Simulation summary

Formula; System; Theory; Remark; Dissociation energy at 0 K [eV]
gas-phase dissociation MgCp2⁺ → MgCp + Cp⁺; -; ωB97M-V//ωB97X-D3(BJ); not checked against measurements; 3.85
Zr(NH2) + Cl⁺ dissociation channel of isolated ZrCl(NH2)⁺; -; ωB97M-V//ωB97X-D3(BJ); "not checked against measurements; a ground state's spin is unsure"; 11.62
gas-phase dissociation Cu(acac)2⁻ → Cu(acac)⁻ + acac; acac: acetylacetonato; ωB97M-V//ωB97X-D3(BJ); not checked against measurements; 4.01
gas-phase dissociation InCl3(PMe3)⁻ → InCl3⁻ + PMe3; -; ωB97M-V//ωB97X-D3(BJ); not checked against measurements; 0.39
gas-phase dissociation MoO(Me-amd)⁻ → Mo(Me-amd) + O⁻; Me-amd: N,N'-dimethylacetamidinato; ωB97M-V//ωB97X-D3(BJ); "not checked against measurements; a ground state's spin is unsure"; 5.93
gas-phase dissociation V(OMe)3⁺ → V(OMe)2⁺ + OCH3; -; ωB97M-V//ωB97X-D3(BJ); not checked against measurements; 3.67
reaction SnF3Br⁺(g) → SnF3⁺(g) + Br(g); -; ωB97M-V//ωB97X-D3(BJ); not checked against measurements; 1.54
gas-phase dissociation In(allyl)Me2⁻ (rearranged) → In(allyl)Me + CH3⁻; -; ωB97M-V//ωB97X-D3(BJ); not checked against measurements; 3.10
dissociation of gaseous AsH2(CF3)⁻ into AsH2 and CF3⁻; -; ωB97M-V//ωB97X-D3(BJ); "not checked against measurements; the ion is at best metastable"; 0.64
the gas-phase dissociation Ru(EtCp)(CO)⁻ → Ru(EtCp)⁻ + CO; -; ωB97M-V//ωB97X-D3(BJ); "not checked against measurements; a ground state's spin is unsure"; 2.90
gas-phase dissociation CoCp(CO)(NH3)⁺ → Co(CO)(NH3)⁺ + Cp; -; ωB97M-V//ωB97X-D3(BJ); not checked against measurements; 2.80
gas-phase dissociation HfCl(NMe2)3⁺ → Hf(NMe2)3 + Cl⁺; -; ωB97M-V//ωB97X-D3(BJ); not checked against measurements; 11.25